Simulation summary

compound  symmetry  functional  calculated largest energy gap near the Fermi level [eV]  calculated E_LUMO − E_HOMO [eV]
Ge2STe  R3m  vdW-DF-cx  0.347  0.347